[HSEsol] GeTi2Zn (P4/mmm, #123): bulk elastic modulus = 142 GPa
[PET-OMat-S+D3(BJ) (machine-learned potential)] ordered InGaTe0.5Se2.5 (Cm, #8): bulk elastic modulus = 31 GPa
[PBEsol] LiNbO3-type magnesium metastannate: bulk elastic modulus = 165 GPa
[PET-OMat-S (machine-learned potential)] K2PbSnP2 (P3m1): bulk elastic modulus = 23 GPa
[PBEsol+D3(BJ)-ATM] ordered Cd0.25Mg0.75S0.75Se0.25 (Pmm2, #25): bulk elastic modulus = 59 GPa
[SevenNet-0 (machine-learned potential)] RhScZn4 (F-43m, #216): bulk elastic modulus = 99 GPa
[PET-OMAD-S (machine-learned potential)] Ag2ZnGeSe2S2 (C2): bulk elastic modulus = 61 GPa
[PBEsol] VPt5 (Cmmm): bulk elastic modulus = 280 GPa